PBEsol+DMFT at 600 K gives Na$_3$Ni$_2$AlO$_6$ (sodium nickel aluminum oxide) (C2/m, monoclinic) (double counting: following, kelvin: 600) a proportion of states on the magnetic ions at that gap's poorer edge of 0.0 %.

PBEsol+DMFT at 600 K predicts that NiCr$_2$O$_4$ (nickel chromium oxide) (Imma, orthorhombic) has a proportion of states on the magnetic ions at that gap's poorer edge of 68 %.

PBEsol+DMFT at 600 K predicts that rock-salt MnSe (double counting: following, kelvin: 600) has a proportion of states on the magnetic ions at that gap's poorer edge of 0.0 %.

PBEsol+DMFT at 600 K predicts that thiospinel CoRh$_2$S$_4$ (Fd$\bar{3}$m, cubic) (kelvin: 600) has a proportion of states on the magnetic ions at that gap's poorer edge of 12 %.

PBEsol+DMFT at 600 K predicts that Mn$_2$O$_3$ (manganese oxide) (C2/m, monoclinic) (double counting: following, kelvin: 600) has a proportion of states on the magnetic ions at that gap's poorer edge of 66 %.

PBEsol+DMFT at 600 K predicts that K$_6$VBiTe$_3$ (potassium vanadium bismuth telluride) (P6$_3$mc, hexagonal) (double counting: following, kelvin: 600) has a proportion of states on the magnetic ions at that gap's poorer edge of 48 %.

PBEsol+DMFT at 600 K predicts that FeO (iron oxide) (I4/mmm, tetragonal) has a proportion of states on the magnetic ions at that gap's poorer edge of 0.0 %.